Relaxed structures from a DFT study of S on Zn's site at the S core of the 30° Shockley partial in ZnS (F-43m)

They can include metastable forms and reference structures, such as a clean host or a free molecule. Learned potentials proposed many of the starting structures, and made any amorphous part.

The defect in the dipole's cell (S289Zn287, charge -2), relaxed in r2SCAN:
576
Lattice="20.4859 -18.6917 0.9476 19.2474 18.6917 -1.1336 0 0 15.2456" pbc="T T T"
S 10.464 8.936 -0.536
S 23.723 8.97 -0.455
Zn 25.91 9.783 -0.548
S 12.696 12.053 -0.456
S 25.904 12.084 -0.519
S 14.955 5.836 -0.368
S 21.57 5.849 -0.356
Zn 23.742 6.655 -0.427
S 17.121 8.948 -0.391
Zn 12.657 9.679 -0.446
Zn 19.315 9.729 -0.397
S 19.326 12.061 -0.389
Zn 14.911 12.803 -0.393
Zn 21.531 12.864 -0.426
S 21.563 15.186 -0.371
Zn 21.631 3.523 -0.258
Zn 17.132 6.606 -0.343
Zn 17.184 15.942 -0.324
S 19.471 2.73 -0.22
Zn 15.108 3.49 -0.199
S 24.027 -0.389 -0.056
Zn 19.61 0.401 -0.06
Zn 26.154 0.448 -0.093
S 12.994 2.677 -0.145
S 17.455 -0.388 -0.035
Zn 13.019 0.345 0.047
S 22.005 -3.488 0.107
Zn 17.552 -2.711 0.109
Zn 24.195 -2.73 0.128
S 15.391 -3.509 0.179
S 28.747 -3.436 0.227
S 13.272 -6.66 0.343
Zn 28.735 -5.836 0.317
Zn 11.04 -2.7 0.404
Zn 8.862 -5.81 0.515
Zn 30.987 -2.782 0.535
S 8.843 -3.525 0.583
S 35.443 -3.537 0.614
Zn 4.536 -2.678 0.699
S 37.765 -0.409 0.726
S 4.595 -0.364 0.784
S 31.173 -0.397 0.791
Zn 35.603 0.383 0.779
Zn 9.208 0.509 0.798
Zn 2.449 0.434 0.866
Zn 4.9 3.506 0.949
S 35.734 2.711 0.959
Zn 31.467 3.605 1.095
S 31.448 5.896 1.16
Zn 7.143 6.624 1.193
Zn 29.252 0.631 1.311
S 29.254 2.876 1.339
Zn 27.027 6.703 1.342
S 27.018 9 1.347
S 9.503 2.711 1.393
S 11.589 5.772 1.443
Zn 24.826 12.898 1.398
S 24.863 5.869 1.477
Zn 13.762 6.548 1.515
Zn 20.449 6.63 1.55
S 13.788 8.922 1.466
S 20.429 8.958 1.509
Zn 15.985 9.69 1.509
Zn 22.619 9.76 1.457
S 16.014 12.042 1.513
S 22.623 12.079 1.473
Zn 18.223 12.827 1.52
Zn 20.486 15.976 1.54
Zn 11.649 3.346 1.642
Zn 24.895 3.557 1.563
S 18.271 5.844 1.573
S 18.266 15.164 1.574
S 16.221 2.72 1.728
S 22.751 2.732 1.659
Zn 18.372 3.509 1.696
S 27.326 -0.376 1.841
Zn 22.897 0.408 1.835
S 20.74 -0.385 1.86
Zn 16.333 0.384 1.87
S 23.08 -15.931 1.987
Zn 18.7 -15.168 2.028
S 18.688 -3.494 2.021
Zn 20.866 -2.717 2.001
S 14.202 -0.412 1.952
S 18.756 -12.836 2.101
S 25.372 -12.816 2.092
Zn 20.975 -12.047 2.068
S 20.982 -9.706 2.104
Zn 16.586 -8.926 2.147
Zn 23.196 -8.938 2.112
S 16.556 -6.61 2.14
S 23.18 -6.586 2.092
Zn 18.741 -5.82 2.088
Zn 25.386 -5.833 2.133
S 25.353 -3.471 2.051
Zn 27.564 -2.751 2.097
Zn 14.264 -2.718 2.089
Zn 14.414 -12.038 2.187
S 14.396 -9.735 2.228
S 27.605 -9.677 2.21
S 29.847 -6.594 2.242
Zn 12.164 -5.857 2.25
Zn 29.833 -8.99 2.286
S 12.134 -3.582 2.261
Zn 9.975 -8.918 2.365
S 9.958 -6.624 2.405
Zn 32.071 -5.887 2.39
S 32.109 -3.514 2.444
Zn 34.351 -2.774 2.521
Zn 7.816 -2.636 2.501
S 5.597 -3.488 2.592
S 7.865 -0.343 2.597
Zn 38.882 0.401 2.636
S 34.475 -0.423 2.674
Zn 5.738 0.45 2.681
Zn 32.349 0.426 2.718
S 1.312 -0.382 2.758
S 5.94 2.782 2.928
Zn 34.69 3.524 2.872
S 32.474 2.735 2.984
Zn 8.235 3.486 3.067
Zn 30.354 6.684 3.081
S 8.204 5.863 3.162
S 28.147 5.93 3.235
Zn 28.121 3.647 3.258
Zn 10.441 6.526 3.305
S 10.452 8.927 3.268
Zn 25.91 9.783 3.264
S 25.903 12.085 3.294
S 14.927 5.819 3.443
Zn 23.743 6.655 3.387
S 17.109 8.935 3.42
S 23.723 8.97 3.359
Zn 12.659 9.669 3.358
Zn 19.304 9.722 3.414
S 12.69 12.041 3.354
S 19.321 12.056 3.423
Zn 14.906 12.796 3.417
Zn 21.526 12.861 3.384
S 21.557 15.186 3.437
S 26.014 2.754 3.473
S 21.57 5.849 3.46
Zn 17.113 6.59 3.467
Zn 17.179 15.938 3.484
S 12.856 2.675 3.583
S 19.483 2.727 3.617
Zn 15.01 3.47 3.59
Zn 21.64 3.524 3.565
S 10.962 -0.535 3.69
Zn 26.155 0.449 3.719
S 17.466 -0.393 3.793
S 24.028 -0.388 3.757
Zn 19.619 0.397 3.76
S 19.763 -15.957 3.925
Zn 21.993 -15.159 3.874
S 22.005 -3.487 3.918
Zn 17.559 -2.716 3.926
Zn 24.195 -2.729 3.939
Zn 13.009 0.342 3.853
S 22.049 -12.816 3.973
Zn 24.283 -12.053 3.973
Zn 17.681 -12.044 4.011
S 17.68 -9.719 4.047
S 24.29 -9.691 4.026
Zn 19.881 -8.931 4.008
S 19.859 -6.598 3.995
Zn 22.055 -5.828 3.99
S 15.398 -3.513 3.999
S 28.747 -3.434 4.04
S 15.476 -12.851 4.081
Zn 13.293 -8.949 4.141
Zn 26.506 -8.927 4.091
S 13.271 -6.654 4.147
S 26.513 -6.558 4.057
Zn 15.442 -5.822 4.051
Zn 28.734 -5.832 4.128
Zn 11.042 -2.71 4.206
S 11.085 -9.711 4.254
Zn 8.862 -5.813 4.324
Zn 30.988 -2.781 4.348
S 8.841 -3.526 4.391
S 35.439 -3.543 4.424
Zn 4.529 -2.681 4.502
S 37.76 -0.411 4.531
S 4.581 -0.355 4.579
S 31.175 -0.398 4.604
Zn 9.098 0.367 4.601
Zn 35.599 0.382 4.589
Zn 2.425 0.424 4.668
S 35.728 2.711 4.768
Zn 4.822 3.532 4.805
Zn 31.468 3.604 4.907
S 9.323 2.7 5.012
S 31.447 5.896 4.972
Zn 7.107 6.624 5.037
Zn 29.254 0.63 5.123
S 29.254 2.875 5.15
Zn 27.027 6.698 5.153
S 27.018 8.995 5.158
Zn 24.816 12.886 5.209
S 11.552 5.761 5.26
S 24.863 5.865 5.289
Zn 13.749 6.531 5.331
S 13.771 8.904 5.278
S 20.416 8.948 5.32
Zn 15.973 9.677 5.32
Zn 22.608 9.751 5.269
S 16.004 12.029 5.324
S 22.612 12.071 5.284
Zn 18.214 12.818 5.33
Zn 20.475 15.968 5.349
Zn 11.559 3.357 5.381
Zn 24.898 3.554 5.377
S 18.249 5.832 5.385
Zn 20.431 6.618 5.361
S 18.256 15.157 5.384
S 16.149 2.714 5.521
S 22.756 2.728 5.477
Zn 18.316 3.496 5.502
S 20.744 -0.39 5.679
S 27.328 -0.377 5.653
Zn 16.316 0.38 5.681
Zn 22.9 0.405 5.65
S 23.058 -15.931 5.783
Zn 18.691 -15.166 5.829
S 18.691 -3.498 5.838
Zn 20.868 -2.721 5.816
S 14.179 -0.408 5.762
S 18.751 -12.835 5.911
S 25.355 -12.805 5.894
Zn 20.965 -12.041 5.875
S 20.976 -9.702 5.915
Zn 23.186 -8.932 5.922
S 23.177 -6.582 5.904
Zn 18.742 -5.824 5.901
Zn 25.381 -5.826 5.949
S 25.352 -3.467 5.865
Zn 27.564 -2.751 5.91
Zn 14.258 -2.718 5.901
Zn 14.414 -12.041 5.997
S 14.396 -9.738 6.034
S 27.604 -9.696 6.006
Zn 16.587 -8.929 5.959
S 16.557 -6.613 5.954
Zn 29.833 -8.994 6.105
S 29.844 -6.605 6.053
Zn 12.165 -5.861 6.058
S 12.129 -3.584 6.068
Zn 9.977 -8.928 6.173
S 9.961 -6.636 6.208
Zn 32.07 -5.894 6.202
S 32.108 -3.521 6.256
Zn 34.35 -2.778 6.333
Zn 7.8 -2.675 6.314
S 5.578 -3.497 6.401
S 7.82 -0.373 6.417
Zn 38.868 0.396 6.444
S 34.477 -0.426 6.486
Zn 5.691 0.426 6.499
Zn 32.351 0.425 6.531
S 1.298 -0.388 6.562
S 5.869 2.766 6.733
Zn 34.69 3.524 6.684
S 32.474 2.734 6.796
Zn 8.134 3.479 6.808
Zn 30.353 6.681 6.893
S 8.182 5.85 6.96
S 28.147 5.927 7.047
Zn 28.124 3.644 7.071
Zn 10.425 6.52 7.146
S 10.443 8.914 7.084
Zn 25.903 9.77 7.073
S 25.896 12.07 7.102
Zn 23.735 6.645 7.196
S 17.093 8.92 7.232
S 23.715 8.96 7.168
Zn 12.654 9.659 7.178
Zn 19.29 9.709 7.226
S 12.685 12.031 7.166
S 19.308 12.045 7.233
Zn 14.902 12.789 7.23
Zn 21.513 12.85 7.195
S 21.54 15.176 7.248
S 26.017 2.751 7.287
S 14.897 5.8 7.258
S 21.561 5.84 7.267
Zn 17.088 6.574 7.28
Zn 17.178 15.934 7.298
S 12.732 2.676 7.365
S 19.457 2.721 7.415
Zn 14.918 3.444 7.387
Zn 21.619 3.516 7.371
S 10.928 -0.552 7.491
Zn 26.157 0.447 7.533
S 17.452 -0.394 7.602
S 24.031 -0.39 7.571
Zn 19.607 0.393 7.57
S 19.744 -15.96 7.727
Zn 21.961 -15.153 7.676
S 22.006 -3.49 7.733
Zn 17.555 -2.717 7.737
Zn 12.97 0.339 7.662
S 22.041 -12.814 7.778
Zn 17.68 -12.046 7.825
Zn 24.267 -12.04 7.793
S 24.287 -9.686 7.833
Zn 19.879 -8.932 7.824
S 19.858 -6.6 7.81
Zn 22.053 -5.83 7.806
S 15.392 -3.511 7.809
Zn 24.195 -2.73 7.755
S 15.475 -12.851 7.894
S 17.678 -9.721 7.861
Zn 13.294 -8.962 7.949
Zn 26.506 -8.936 7.901
S 13.274 -6.669 7.948
S 26.513 -6.568 7.864
Zn 15.439 -5.821 7.863
Zn 28.734 -5.837 7.942
S 28.747 -3.44 7.851
Zn 11.032 -2.725 8.023
S 11.083 -9.715 8.067
Zn 8.862 -5.85 8.131
S 8.841 -3.566 8.187
S 35.437 -3.549 8.236
Zn 30.988 -2.784 8.159
Zn 4.511 -2.698 8.318
S 37.762 -0.414 8.347
S 4.547 -0.373 8.388
S 31.176 -0.401 8.416
Zn 9.069 0.357 8.406
Zn 35.601 0.38 8.402
Zn 2.397 0.416 8.481
S 35.728 2.709 8.58
Zn 4.738 3.539 8.612
S 9.225 2.698 8.671
Zn 31.47 3.603 8.72
S 31.447 5.895 8.785
Zn 29.256 0.628 8.936
Zn 7.096 6.624 8.866
S 29.256 2.873 8.964
Zn 27.024 6.693 8.964
S 27.013 8.989 8.969
Zn 24.802 12.86 9.019
S 11.529 5.736 9.08
S 24.859 5.862 9.098
S 13.763 8.891 9.093
S 20.41 8.94 9.129
Zn 15.965 9.669 9.136
Zn 22.601 9.738 9.078
S 16.001 12.023 9.136
S 22.599 12.056 9.093
Zn 18.21 12.814 9.144
Zn 24.893 3.551 9.185
S 18.243 5.825 9.189
Zn 13.73 6.514 9.158
Zn 20.425 6.61 9.169
S 18.255 15.154 9.198
Zn 20.475 15.966 9.168
S 16.116 2.713 9.305
S 22.749 2.725 9.28
Zn 11.466 3.323 9.26
Zn 18.289 3.488 9.298
S 20.741 -0.392 9.485
S 27.329 -0.379 9.466
Zn 16.288 0.379 9.486
Zn 22.896 0.403 9.46
S 23.001 -15.939 9.58
Zn 18.691 -15.168 9.645
S 18.688 -3.499 9.648
Zn 20.865 -2.723 9.628
S 14.148 -0.397 9.57
S 18.752 -12.837 9.723
S 25.342 -12.805 9.7
Zn 20.967 -12.045 9.694
S 20.978 -9.705 9.728
Zn 23.189 -8.936 9.742
S 23.178 -6.586 9.717
Zn 18.739 -5.825 9.715
S 25.354 -3.473 9.676
Zn 27.564 -2.753 9.722
Zn 14.245 -2.708 9.709
Zn 14.414 -12.041 9.811
S 14.393 -9.737 9.849
S 27.602 -9.7 9.812
Zn 16.585 -8.93 9.773
S 16.554 -6.614 9.765
Zn 25.384 -5.833 9.762
Zn 29.832 -8.999 9.931
S 29.843 -6.609 9.864
Zn 12.166 -5.896 9.86
S 12.136 -3.626 9.858
Zn 9.972 -8.934 9.988
S 9.954 -6.643 10.028
Zn 32.068 -5.896 10.015
S 32.108 -3.523 10.067
Zn 7.779 -2.76 10.106
Zn 34.35 -2.779 10.145
S 7.758 -0.471 10.144
S 5.552 -3.529 10.21
S 34.478 -0.427 10.299
Zn 5.666 0.413 10.313
Zn 32.352 0.425 10.343
Zn 38.874 0.395 10.263
S 1.303 -0.391 10.389
S 5.741 2.749 10.519
Zn 7.923 3.526 10.498
Zn 34.694 3.523 10.499
S 32.477 2.734 10.609
Zn 30.352 6.681 10.706
S 8.165 5.851 10.778
Zn 28.121 3.644 10.881
S 28.145 5.927 10.859
S 10.44 8.906 10.899
Zn 25.903 9.768 10.886
S 25.891 12.067 10.915
Zn 10.426 6.493 10.985
Zn 23.735 6.645 11.006
S 17.104 8.927 11.041
S 23.715 8.959 10.978
Zn 12.647 9.659 10.993
Zn 19.299 9.714 11.036
S 12.685 12.034 10.977
S 19.315 12.049 11.045
Zn 14.902 12.792 11.042
Zn 21.519 12.853 11.009
S 26.014 2.75 11.096
S 14.918 5.805 11.065
S 21.562 5.841 11.075
Zn 17.102 6.579 11.089
S 21.549 15.177 11.063
Zn 17.18 15.937 11.111
S 12.751 2.696 11.22
S 19.459 2.722 11.206
Zn 14.928 3.442 11.2
Zn 21.62 3.517 11.173
S 10.944 -0.66 11.284
Zn 26.155 0.446 11.343
S 17.449 -0.392 11.399
S 24.028 -0.392 11.38
Zn 19.603 0.394 11.374
S 19.742 -15.962 11.544
Zn 21.964 -15.158 11.513
S 22.005 -3.491 11.543
Zn 17.548 -2.715 11.544
Zn 12.919 0.357 11.489
S 22.046 -12.818 11.593
Zn 24.28 -12.054 11.631
Zn 17.683 -12.047 11.639
S 24.292 -9.694 11.646
Zn 19.882 -8.935 11.638
S 19.859 -6.602 11.621
Zn 22.054 -5.832 11.619
S 15.386 -3.511 11.613
Zn 24.195 -2.732 11.565
S 15.477 -12.851 11.707
S 17.68 -9.722 11.673
Zn 26.514 -8.946 11.725
S 26.515 -6.572 11.674
Zn 15.434 -5.82 11.672
S 28.747 -3.44 11.662
S 9.405 2.403 11.731
Zn 13.292 -8.958 11.766
S 13.268 -6.664 11.771
Zn 28.734 -5.838 11.756
Zn 11.053 -2.806 11.826
S 11.081 -9.715 11.881
Zn 8.852 -5.841 11.953
S 8.826 -3.56 12.017
S 35.438 -3.547 12.048
Zn 30.987 -2.784 11.97
Zn 4.522 -2.695 12.138
Zn 8.989 0.177 12.094
S 4.576 -0.38 12.225
S 31.174 -0.399 12.226
S 37.765 -0.413 12.163
Zn 35.604 0.381 12.215
Zn 2.429 0.42 12.303
S 35.734 2.71 12.395
Zn 4.792 3.503 12.541
Zn 31.469 3.604 12.531
S 31.447 5.895 12.596
Zn 29.254 0.629 12.747
S 29.255 2.874 12.775
Zn 7.14 6.568 12.771
Zn 27.025 6.697 12.776
S 27.015 8.993 12.782
Zn 24.821 12.892 12.832
S 11.609 5.819 12.894
S 24.86 5.865 12.909
S 13.795 8.941 12.904
S 20.423 8.952 12.94
Zn 15.993 9.698 12.945
Zn 22.614 9.754 12.89
S 16.016 12.046 12.947
S 22.618 12.072 12.906
Zn 24.892 3.553 12.995
S 18.261 5.837 13
Zn 13.78 6.576 12.959
Zn 20.44 6.623 12.98
Zn 18.224 12.828 12.955
S 18.266 15.164 13.01
Zn 20.486 15.974 12.981
S 16.168 2.722 13.106
S 22.748 2.729 13.087
Zn 18.329 3.501 13.101
S 20.737 -0.388 13.293
S 27.328 -0.378 13.276
Zn 16.305 0.388 13.29
Zn 22.894 0.405 13.268
Zn 11.728 3.414 13.261
S 23.015 -15.941 13.404
Zn 20.863 -2.72 13.436
S 14.172 -0.404 13.357
Zn 18.701 -15.17 13.467
S 18.757 -12.839 13.536
S 25.359 -12.818 13.52
Zn 20.976 -12.051 13.512
S 20.982 -9.709 13.54
S 23.181 -6.589 13.528
Zn 18.739 -5.822 13.524
S 18.686 -3.496 13.455
S 25.354 -3.474 13.487
Zn 27.564 -2.753 13.532
Zn 14.247 -2.71 13.515
Zn 14.414 -12.04 13.623
S 27.607 -9.712 13.623
Zn 16.585 -8.928 13.583
Zn 23.196 -8.941 13.555
S 16.554 -6.612 13.574
Zn 25.387 -5.836 13.572
S 14.394 -9.736 13.663
Zn 29.828 -9.004 13.749
S 29.845 -6.606 13.675
Zn 12.165 -5.879 13.689
S 12.133 -3.608 13.707
S 9.613 2.831 13.749
Zn 9.973 -8.927 13.801
S 9.955 -6.636 13.843
Zn 32.068 -5.893 13.827
S 32.109 -3.519 13.878
Zn 7.809 -2.634 13.944
S 5.591 -3.496 14.027
Zn 34.351 -2.776 13.956
S 7.857 -0.35 14.044
S 34.477 -0.424 14.109
Zn 38.886 0.398 14.075
Zn 5.725 0.499 14.127
S 1.315 -0.385 14.206
Zn 32.351 0.426 14.153
S 5.934 2.759 14.327
Zn 34.694 3.524 14.31
S 32.477 2.735 14.42
Zn 30.352 6.685 14.517
S 8.201 5.835 14.626
Zn 28.12 3.646 14.692
S 28.146 5.93 14.671
Zn 10.37 6.492 14.758
S 26.013 2.753 14.906
S 10.982 -0.542 15.105
Zn 21.996 -15.169 15.339
S 19.761 -15.96 15.364
S 22.055 -12.823 15.41
Zn 24.297 -12.063 15.433
Zn 17.684 -12.046 15.449
Zn 19.883 -8.933 15.446
S 19.859 -6.599 15.43
Zn 22.055 -5.83 15.427
S 15.477 -12.85 15.517
S 17.681 -9.72 15.482
S 24.298 -9.697 15.46
Zn 26.525 -8.952 15.524
S 26.517 -6.572 15.486
Zn 15.439 -5.818 15.483
Zn 13.293 -8.954 15.579
S 11.083 -9.711 15.693
